Computed values

Formula, Symmetry, Case, Theory, Remark, Result
AuBr3, R-3m, -, LAK, -, density of states within about 0.2 eV of the Fermi energy 0.340 states/eV per atom; ⟨v_F⟩ 2.045 10⁵ m/s
AlB2-type yttrium disilicide, -, "ε_[0001] = +0.8%, uniaxial", HSE, -, density of states within about 0.2 eV of the Fermi energy 0.587 states/eV per atom; ⟨v_F⟩ 6.703 10⁵ m/s; total energy per atom referenced to zero strain 0.582 meV atom⁻¹; tension-positive uniaxial stress 0.737 GPa
NbS₂ (niobium disulfide), No. 12, -, HSE06+D3(BJ), -, volume per atom 18 A^3/atom
BrClGeY₂, No. 12, -, HSE06+D3(BJ), doubtful, conduction-band effective mass 0.27 mₑ